Computed values

rSCAN run on S₂V, 2D sheet finished: EA = 5.85 eV
r2SCAN meta-GGA run on Te₂W, 2D sheet, two layers, turned 180°, Te over W finished: ionization potential = 4.77 eV
LAK run on TiMo2RuN2 (Imm2) finished: calculated Eg = 0.00 eV
PBE+D3(BJ) run on AsCd₂I, 2D sheet (remark: doubtful) finished: ionization potential = 4.16 eV
DFT-LDA run on PtSSe, sheet, two layers, turned 180°, Se over Se (remark: doubtful) finished: EA = 5.13 eV
PET-MAD-S 1.6+D3(BJ) (machine-learned potential) run on BaSrF4 (P4/nmm), 2 + 2 superlattice finished: bulk modulus K = 68 GPa
r2SCAN+rVV10 run on hexagonal NiSe (remark: doubtful: it includes the strain energy of another functional's geometry) finished: formation energy per atom = -0.28 eV per atom [experiment: NiSe (phase not stated): formation enthalpy -74.893 kJ/mol]
PET-OMat-S (machine-learned potential) run on AlInMnNi (P4mm), 1 + 1 superlattice finished: Hill shear modulus = 58.33 GPa, Hill Young's modulus EH = 147.5 GPa, maximum zone-centre vibrational frequency of the computational cell = 309.4 1/cm, Poisson's ratio (Hill) = 0.264, longitudinal sound speed in the polycrystalline material = 4.976 km/s, vt (polycrystal) = 2.817 km/s
DFT (PBE) run on AlGeLa₂Pt₄Si₂ (P2₁/m), 2 + 2 superlattice finished: density of states within about 0.4 eV of the Fermi energy = 0.502 states/eV per atom
DFT (PBE) run on AlInN₂ (Pmn2₁) finished: calculated Eg = 0.98 eV [experiment: Al0.5In0.5N (alloy, wurtzite, P63mc): optical gap 2.56 eV (film, sputtered on sapphire, degenerate n-type 10^20-10^21 cm-3, Burstein-Moss shifted)]
r2SCAN meta-GGA run on Cu₆GaSn (P-6m2), 1 + 1 superlattice finished: calculated Eg = 0.00 eV
DFT-LDA run on InN₂P, 2D sheet, two layers, parallel, N over In (remark: doubtful) finished: WF = 4.39 eV